{"compound": "ordered ZnSe0.75S0.25", "space_group": "P-43m, no. 215", "system": "neutral zinc monovacancy (V_{Zn}), zinc-rich environment", "method": "r2SCAN", "defect formation energy [eV]": 3.87}
{"compound": "CuAsSe", "space_group": "Pbcn, no. 60", "system": "neutral selenium monovacancy (V_{Se}), 8d (0.17, 0.48, 0.68), Se-rich chemical potentials", "method": "r2SCAN", "defect formation energy [eV]": 1.90}
{"compound": "TaScO4", "space_group": "Pnc2, no. 30", "system": "neutral oxygen monovacancy (V_{O}), 4c site (0.19, 0.21, 0.29), under O-rich conditions", "method": "r2SCAN", "defect formation energy [eV]": 6.78}
{"compound": "Sr6YCrB6O18", "space_group": "R-3, no. 148", "system": "neutral strontium monovacancy (V_{Sr}), strontium-rich environment", "method": "r2SCAN+U", "defect formation energy [eV]": 9.35}
{"compound": "Ir3FeHf4", "space_group": "I4/mmm, no. 139", "system": "neutral hafnium monovacancy (V_{Hf}), hafnium-rich environment", "method": "r2SCAN", "remark": "ends as Ir on Hf's site beside a vacancy of Ir", "defect formation energy [eV]": 2.37}
{"compound": "Ag2Zr", "space_group": "I4/mmm, no. 139", "system": "neutral silver monovacancy (V_{Ag}), silver-rich environment", "method": "r2SCAN", "remark": "Another defect let the crystal relax to a form that is 6 meV per atom lower, so the crystal may be unstable, though in a metal so small a gain may come from the sampling of k-points", "defect formation energy [eV]": 1.19}
{"compound": "Sr6YAlB6O18", "space_group": "R-3, no. 148", "system": "neutral oxygen monovacancy (V_{O}), Wyckoff site 18f, x = 0.03, y = 0.87, z = 0.15, O-rich chemical potential", "method": "r2SCAN", "defect formation energy [eV]": 6.61}
{"compound": "BaNi2(PO4)2", "space_group": "R-3", "system": "neutral O vacancy, site 6c at 0 0 0.36, O-rich", "method": "r2SCAN+U", "defect formation energy [eV]": 4.83}